Computed values

Formula & Symmetry & Case & Method & Remark & Result \\
\hline
W6Os7 & R-3m & - & r2SCAN meta-GGA & - & V/N 15.3 Å³ per atom \\
Cd3Se2Te & P3m1 & - & OFR2 & - & CBM effective mass 0.06 m_e \\
SrLaGaO$_4$ & I4mm, tetragonal & at the lattice parameters of SrLaAlO$_4$ & GW (G0W0@r2SCAN) & - & calculated band gap 4.96 eV \\
Y$_4$SeTe$_2$ & R$\bar{3}$m, rhombohedral & - & r2SCAN meta-GGA & - & calculated band gap 0.00 eV \\
TiIr & P4/mmm, tetragonal & uniaxial [110] strain of +1.6%, laterally clamped & DFT (PBEsol) & - & average DOS within approximately ±0.2 eV of the Fermi level 0.987 states/eV per atom; average electron speed at the Fermi level 4.215 10⁵ m/s; elastic strain energy 3.168 meV atom⁻¹; axial stress under uniaxial loading (tensile positive) 5.271 GPa \\
Mo$_2$TiCrN$_4$ & Imma, orthorhombic & - & SevenNet-l3i5 (machine-learned potential) & - & V/N 9.7 Å³ per atom \\
V$_4$TiSSe$_9$ & P3m1, trigonal & - & rVV10 & - & V/N 20.9 Å³ per atom \\
D024 TiPt$_3$ & P6$_3$/mmc, hexagonal & (0001)-plane biaxial strain: +2% & r2SCAN meta-GGA & - & calculated band gap 0.00 eV \\
In$_2$CaGe & Fm$\bar{3}$m, cubic & - & HSE06 hybrid DFT & without LO-TO splitting & highest-frequency Γ mode without LO–TO splitting 165 cm⁻¹ \\
Pb$_2$ZnHgTe$_4$ & Cmmm, orthorhombic & - & PET-MAD-S 1.6 (machine-learned potential) & - & formation energy -0.30 eV atom⁻¹ \\
LuNbO4 & I41/amd & - & r2SCAN meta-GGA & - & θ$_D$ from the mean sound velocity 355.2 K \\
BiSbTe$_3$ & - & atomically thin sheet, uniaxial ε = +2% along the shortest lattice translation & DFT (PBEsol) & - & reciprocal of the direction-averaged inverse hole effective mass 0.428 m_e; elastic strain energy 2.025 meV atom⁻¹; in-plane uniaxial stress (+ tensile, − compressive) 1.076 N/m \\
InGaAlSe$_3$ & Cm, monoclinic & - & PET-OMat-S+D3(BJ) (machine-learned potential) & - & V/N 26.1 Å³ per atom \\
chalcopyrite MgGeAs$_2$ & - & at a pressure of 2 GPa & DFT (PBEsol) & - & V/N 23.8 Å³ per atom \\
Co$_2$PtIr$_2$Al$_3$ & Pmm2, orthorhombic & - & DFT (PBEsol) & - & magnetization M 0.17 μB per atom \\
YScAl4N6 & Pm & +1.2% uniaxial strain along [001] & HSEsol & - & calculated band gap 2.40 eV \\
MnFe$_2$Ni$_2$Ir$_7$ & Cmm2, orthorhombic & - & HSE06 hybrid DFT & - & average DOS within approximately ±0.4 eV of the Fermi level 0.573 states/eV per atom; spin polarization ratio near the Fermi energy 5.49 %; maximum site-projected spin moment 4.069 Bohr magnetons \\
AlNbCN & P$\bar{6}$m2, hexagonal & - & rVV10 & doubtful: it includes the strain energy of another functional's geometry & formation energy -0.55 eV atom⁻¹ \\
MgAg$_4$As$_2$ & R$\bar{3}$m, rhombohedral & - & r2SCAN meta-GGA & - & average DOS within approximately ±0.2 eV of the Fermi level 0.099 states/eV per atom \\
Hf$_3$RuRh$_2$ & P4/mmm, tetragonal & at a pressure of 12 GPa & r2SCAN meta-GGA & - & average DOS within approximately ±0.2 eV of the Fermi level 0.645 states/eV per atom \\
Mg$_2$VO$_3$ & Immm, orthorhombic & - & r2SCAN meta-GGA & - & a-axis lattice constant 2.955 Å; b lattice parameter 4.250 Å; unit-cell parameter c 9.055 Å; mass per unit volume 4.308 g cm⁻³; average nearest-neighbor distance ⟨d$_{NN}$⟩ 2.085 Å \\
TiGeO4 & I-4 & - & optPBE-vdW & - & calculated minimum direct band gap 4.504 eV \\
Cs$_2$RbNbOF$_5$ & I4mm, tetragonal & (100)-plane biaxial strain: -1% & r2SCAN meta-GGA & - & average DOS within approximately ±0.2 eV of the Fermi level 0.551 states/eV per atom; elastic strain energy 1.014 meV atom⁻¹; half-trace of the in-plane stress tensor (compression negative) -0.592 GPa \\
Ir$_3$RuO$_8$ & Immm, orthorhombic & - & HSE06 hybrid DFT & - & V/N 10.4 Å³ per atom \\
ZnWO$_4$ & I4$_1$/a, tetragonal & - & HSE06 hybrid DFT & - & calculated band gap 3.40 eV \\
EuLi$_4$P$_3$ & P4/mmm, tetragonal & - & r2SCAN meta-GGA & - & V/N 17.1 Å³ per atom \\
Mg$_2$Ta$_2$O$_7$ & C2/m, monoclinic & - & SevenNet-0 (machine-learned potential) & without LO-TO splitting & highest-frequency Γ mode without LO–TO splitting 934 cm⁻¹ \\
C$_{10}$H$_6$As$_4$Te$_4$ & Fmmm, orthorhombic & - & rVV10 & - & V/N 19.0 Å³ per atom \\
Sn$_3$Zn$_2$Te$_5$ & R$\bar{3}$m, rhombohedral & at a pressure of 6 GPa & DFT (PBEsol) & - & average DOS within approximately ±0.2 eV of the Fermi level 0.221 states/eV per atom \\
Pd3Nb2S8 & P-3m1 & - & r2SCAN+SOC & - & calculated minimum direct band gap 1.507 eV \\
HfTiMn$_3$Ge$_4$ & Fmm2, orthorhombic & - & BEEF-vdW & - & average DOS within approximately ±0.2 eV of the Fermi level 0.452 states/eV per atom; spin polarization ratio near the Fermi energy 7.40 %; maximum site-projected spin moment 2.057 Bohr magnetons \\
A15 Cr$_3$Rh & - & - & HISS & - & average DOS within approximately ±0.2 eV of the Fermi level 0.728 states/eV per atom \\